Calculated properties

* Mo2Co3Ir3 [Amm2], 193Ir Mössbauer spectrum: r²SCAN mean IS (vs. metallic Ir) 1.19 mm/s
* Ac1 Ca2 O6 U1 [#146]: HSE06 calculated energy gap 3.99 eV
* Am(BF4)2 [C2/m]: r2SCAN shifted to the HSE06 gap long-wavelength index of refraction 1.50, ε∞ 2.25, real refractive index (589 nm) 1.52, Δn (long-wavelength limit) 0.001, birefringence value (Δn) at λ = 589 nm 0.004, Vd 38
* Mg1 O2 V1 [#166]: r2SCAN+U mean atomic volume 9.7 Å^3/atom